First-principles data

Within r2SCAN, an O-vacancy–H complex near the SiO2/Si0.75Ge0.25(001) interface (Si0.75Ge0.25 strained to Si) (1.8 Å into the a-SiO2 from interface 1) (remark: one site in one model; its depth differs with its charge; this method missed its lab check) is found to have a Si-H bond length, charge state 0 of 1.460 Å, a harmonic ν(Si-H) at charge state 0 of 2356 1/cm, an anharmonic Si-H stretch wavenumber, charge state 0 of 2296 1/cm, a harmonic ν̃(Si–D) for defect charge 0 of 1695 1/cm and an anharmonic Si-D stretch wavenumber at charge state 0 of 1664 1/cm.